Simulation summary

Q: What does LDA give for Hf$_{0.5}$Zr$_{0.5}$O$_2$:Mn (6.25 cat%) in the monoclinic P21/c phase with compensating V_O on 3.12% of sites (zero external stress, random alloy modelled by one Hf$_{15}$Zr$_{15}$Mn$_2$O$_{62}$ SQS) (remark: not checked against measurements)?
A: The ε$_∞$ (mean) is 5.18.

Task: estimate the LDA result for HfO$_2$:Al,Nb (6.25 and 6.25 cat%, respectively) in the monoclinic P21/c phase (zero external stress, random alloy modelled by one Hf$_{28}$Al$_2$Nb$_2$O$_{64}$ SQS) (remark: not checked against measurements).
Answer: ε$_∞$ (mean) 5.05

Task: estimate the LDA result for tetragonal (P42/nmc) Hf0.5Zr0.5O2 (clamped to the polar phase's (011) plane at -2% biaxial strain, in its own lowest orientation, one quasi-random Hf16Zr16O64 cell) (remark: not checked against measurements).
Answer: ε$_∞$ (mean) 5.42

Q: What does PBEsol give for Al,F-codoped monoclinic Hf$_{0.5}$Zr$_{0.5}$O$_2$ (P21/c) with Al on 12.5% of cation sites and F on 6.25% of anion sites (zero external stress, random alloy modelled by one Hf$_{14}$Zr$_{14}$Al$_4$O$_{60}$F$_4$ SQS) (remark: not checked against measurements)?
A: The ε$_∞$ (mean) is 4.80.

Task: estimate the LDA result for (La, Ta)-codoped t-HfO$_2$ (P42/nmc) with dopants on 6.25% and 6.25% of cation sites, respectively (in-plane cell vectors of the polar phase's (001) plane scaled by 0% biaxial strain, own orientation of lowest energy, one special quasi-random Hf$_{28}$La$_2$Ta$_2$O$_{64}$ cell) (remark: not checked against measurements; the tetragonal cell is distorted, and is tetragonal only on average).
Answer: ε$_∞$ (mean) 5.18

Task: estimate the LDA result for P42/nmc ZrO$_2$ with 6.25 cation% Ge layered plane by plane into adjacent cation planes normal to the polar phase's b-axis (variable-cell relaxation to zero stress, Zr$_{30}$Ge$_2$O$_{64}$ supercell) (remark: not checked against measurements).
Answer: ε$_∞$ (mean) 5.53

Q: What does r2SCAN give for Hf$_{0.5}$Zr$_{0.5}$O$_2$ (polar orthorhombic, Pca2_1) co-doped with Y on 6.25% and Gd on 6.25% of cation sites, with charge-compensating vacancies on 3.12% of the O sublattice (zero external stress, random alloy modelled by one Hf$_{14}$Zr$_{14}$Y$_2$Gd$_2$O$_{62}$ SQS) (remark: not checked against measurements)?
A: The ε$_∞$ (mean) is 4.72.

Q: What does r²SCAN+rVV10 give for ZrO$_2$ (polar orthorhombic, Pca2_1) co-doped with Al on 6.25% and Ge on 3.12% of cation sites, with charge-compensating vacancies on 1.56% of the O sublattice (zero external stress, random alloy modelled by one Zr$_{29}$Al$_2$GeO$_{63}$ SQS) (remark: not checked against measurements; the polar phase is strongly distorted)?
A: The ε$_∞$ (mean) is 4.91.

Q: What does r²SCAN+rVV10 give for tetragonal (P42/nmc) Hf0.5Zr0.5O2 with Nd on 18.8% of the cation sites and compensating vacancies on 4.69% of the O sites (stress-free, one quasi-random Hf13Zr13Nd6O61 cell) (remark: not checked against measurements; the tetragonal cell is distorted, and is tetragonal only on average; the cell is held, and may deform if free; nearer to cubic than to tetragonal)?
A: The ε$_∞$ (mean) is 4.78.

Q: What does LDA give for ZrO$_2$ (tetragonal, P42/nmc) with [La] = 12.5% of cation sites, compensating [V_O] = 3.12% of O sites and the dopants filling consecutive cation planes normal to the FE-phase b axis one by one (variable-cell relaxation to zero stress, Zr$_{28}$La$_4$O$_{62}$ supercell) (remark: not checked against measurements; the tetragonal cell is distorted, and is tetragonal only on average)?
A: The ε$_∞$ (mean) is 5.43.

Q: What does r2SCAN give for polar orthorhombic (Pca21) ZrO2 with N on 3.12% of the anion sites and F on 3.12% of the anion sites (stress-free, Zr32O60N2F2 cell) (remark: not checked against measurements)?
A: The ε$_∞$ (mean) is 5.07.

Q: What does HSE06 give for tetragonal (P42/nmc) Hf$_{0.5}$Zr$_{0.5}$O$_2$ co-doped with Y on 6.25% and Sc on 6.25% of the cation sites, with compensating vacancies on 3.12% of the O sites (zero external stress, random alloy modelled by one Hf$_{14}$Zr$_{14}$Y$_2$Sc$_2$O$_{62}$ SQS) (remark: not checked against measurements; the tetragonal cell is distorted, and is tetragonal only on average)?
A: The ε$_∞$ (mean) is 4.49.

Q: What does PBEsol give for ZrO$_2$:(Sr,Mo) in the polar Pca2₁ phase, on 3.12% and 3.12% of cation sites respectively (zero external stress, random alloy modelled by one Zr$_{30}$SrMoO$_{64}$ SQS) (remark: not checked against measurements)?
A: The ε$_∞$ (mean) is 5.61.

Q: What does LDA give for tetragonal (P42/nmc) ZrO2 with Si on 12.5% of the cation sites, with the dopants clustered on neighbouring sites (stress-free, Zr28Si4O64 cell) (remark: not checked against measurements; the tetragonal cell is distorted, and is tetragonal only on average)?
A: The ε$_∞$ (mean) is 5.32.

Task: estimate the r²SCAN+rVV10 result for Ti-doped tetragonal ZrO$_2$ (P42/nmc) with 12.5% of the cation sites substituted (zero external stress, random alloy modelled by one Zr$_{28}$Ti$_4$O$_{64}$ SQS) (remark: not checked against measurements).
Answer: ε$_∞$ (mean) 5.22

Task: estimate the PBEsol result for t-ZrO$_2$ (P42/nmc) with 3.12% N on the anion sites and 1.56% compensating O vacancies (per O site) (pseudomorphic to the polar phase's (111) plane biaxially strained by 0%, adopting its own minimum-energy orientation, Zr$_{32}$O$_{61}$N$_2$ cell) (remark: not checked against measurements).
Answer: ε$_∞$ (mean) 5.69

Q: What does PBEsol give for Al-doped tetragonal (P42/nmc) Hf$_{0.5}$Zr$_{0.5}$O$_2$ with Al on 12.5% of cation sites and compensating vacancies on 3.12% of O sites (in-plane cell vectors of the polar phase's (111) plane scaled by +2% biaxial strain, own orientation of lowest energy, one special quasi-random Hf$_{14}$Zr$_{14}$Al$_4$O$_{62}$ cell) (remark: not checked against measurements; the tetragonal cell is distorted, and is tetragonal only on average)?
A: The ε$_∞$ (mean) is 5.05.

Task: estimate the r²SCAN+rVV10 result for Ge-doped tetragonal Hf$_{0.25}$Zr$_{0.75}$O$_2$ (P42/nmc) with 3.12% of the cation sites substituted (zero external stress, random alloy modelled by one Zr$_{24}$Hf$_7$GeO$_{64}$ SQS) (remark: not checked against measurements).
Answer: ε$_∞$ (mean) 5.00

Q: What does LDA give for Er-doped tetragonal (P42/nmc) Hf$_{0.5}$Zr$_{0.5}$O$_2$ with Er on 6.25% of cation sites and compensating vacancies on 1.56% of O sites (in-plane cell vectors of the polar phase's (111) plane scaled by -2% biaxial strain, own orientation of lowest energy, one special quasi-random Hf$_{15}$Zr$_{15}$Er$_2$O$_{63}$ cell) (remark: not checked against measurements)?
A: The ε$_∞$ (mean) is 5.33.

Q: What does r2SCAN give for polar orthorhombic (Pca21) HfO2 with La on 3.12% of the cation sites, Gd on 3.12% of the cation sites and compensating vacancies on 1.56% of the O sites (stress-free, one quasi-random Hf30LaGdO63 cell) (remark: not checked against measurements)?
A: The ε$_∞$ (mean) is 4.68.

Q: What does r2SCAN give for monoclinic (P21/c) ZrO2 with Sc on 12.5% of the cation sites and Ta on 12.5% of the cation sites (stress-free, one quasi-random Zr24Sc4Ta4O64 cell) (remark: not checked against measurements)?
A: The ε$_∞$ (mean) is 4.90.

Q: What does r²SCAN+rVV10 give for HfO$_2$:Ce (Pca2₁, Ce on 9.38% of cation sites) (zero external stress, random alloy modelled by one Hf$_{29}$Ce$_3$O$_{64}$ SQS) (remark: not checked against measurements)?
A: The ε$_∞$ (mean) is 4.95.

Q: What does LDA give for Mg-doped tetragonal (P42/nmc) Hf$_{0.5}$Zr$_{0.5}$O$_2$ with Mg on 3.12% of cation sites and compensating vacancies on 1.56% of O sites (in-plane cell vectors of the polar phase's (111) plane scaled by -3% biaxial strain, own orientation of lowest energy, one special quasi-random Zr$_{16}$Hf$_{15}$MgO$_{63}$ cell) (remark: not checked against measurements; the tetragonal cell is distorted, and is tetragonal only on average)?
A: The ε$_∞$ (mean) is 5.22.

Q: What does HSE06 give for ZrO$_2$:B (12.5 cat%) in the monoclinic P21/c phase with compensating V_O on 3.12% of sites (zero external stress, random alloy modelled by one Zr$_{28}$B$_4$O$_{62}$ SQS) (remark: not checked against measurements)?
A: The ε$_∞$ (mean) is 4.21.

Q: What does HSE06 give for ZrO$_2$:Sc,Nb (6.25 and 6.25 cat%, respectively) in the monoclinic P21/c phase (zero external stress, random alloy modelled by one Zr$_{28}$Sc$_2$Nb$_2$O$_{64}$ SQS) (remark: not checked against measurements)?
A: The ε$_∞$ (mean) is 4.57.

Q: What does PBEsol give for (Al, Nb)-codoped t-HfO$_2$ (P42/nmc) with dopants on 6.25% and 6.25% of cation sites, respectively (in-plane cell vectors of the polar phase's (001) plane scaled by -2% biaxial strain, own orientation of lowest energy, one special quasi-random Hf$_{28}$Al$_2$Nb$_2$O$_{64}$ cell) (remark: not checked against measurements; the tetragonal cell is distorted, and is tetragonal only on average)?
A: The ε$_∞$ (mean) is 5.10.

Q: What does r²SCAN+rVV10 give for P21/c-phase ZrO$_2$ with 12.5% of cation sites Y, 6.25% of cation sites Ce and 3.12% of O sites vacant to compensate charge (zero external stress, random alloy modelled by one Zr$_{26}$Y$_4$Ce$_2$O$_{62}$ SQS) (remark: not checked against measurements)?
A: The ε$_∞$ (mean) is 4.79.

Q: What does HSE06 give for Hf$_{0.5}$Zr$_{0.5}$O$_2$:(Gd,Ta) in the polar Pca2₁ phase, on 12.5% and 12.5% of cation sites respectively (zero external stress, random alloy modelled by one Hf$_{12}$Zr$_{12}$Gd$_4$Ta$_4$O$_{64}$ SQS) (remark: not checked against measurements)?
A: The ε$_∞$ (mean) is 4.57.

Task: estimate the PBEsol result for Ba-doped tetragonal (P42/nmc) HfO$_2$ with Ba on 3.12% of cation sites and compensating vacancies on 1.56% of O sites (in-plane cell vectors of the polar phase's (111) plane scaled by +1% biaxial strain, own orientation of lowest energy, one special quasi-random Hf$_{31}$BaO$_{63}$ cell) (remark: not checked against measurements; the tetragonal cell is distorted, and is tetragonal only on average).
Answer: ε$_∞$ (mean) 5.15

Task: estimate the r²SCAN+rVV10 result for ZrO$_2$:Ge (Pca2₁, Ge on 9.38% of cation sites) (zero external stress, random alloy modelled by one Zr$_{29}$Ge$_3$O$_{64}$ SQS) (remark: not checked against measurements; the polar phase is strongly distorted).
Answer: ε$_∞$ (mean) 4.96

Q: What does r²SCAN+rVV10 give for tetragonal (P42/nmc) HfO2 with Sc on 18.8% of the cation sites and compensating vacancies on 4.69% of the O sites (stress-free, one quasi-random Hf26Sc6O61 cell) (remark: not checked against measurements; the tetragonal cell is distorted, and is tetragonal only on average; nearer to cubic than to tetragonal)?
A: The ε$_∞$ (mean) is 4.67.

Task: estimate the r²SCAN+rVV10 result for Ti-doped tetragonal HfO$_2$ (P42/nmc) with 9.38% of the cation sites substituted (zero external stress, random alloy modelled by one Hf$_{29}$Ti$_3$O$_{64}$ SQS) (remark: not checked against measurements; the tetragonal cell is distorted, and is tetragonal only on average; the cell is held, and may deform if free).
Answer: ε$_∞$ (mean) 4.85